Computed values

a (111)-oriented Fe$_{7}$Co surface in Im$\bar{3}$m, No. 229 was studied in DFT (r2SCAN), where its surface energy equals 2.8 J m⁻².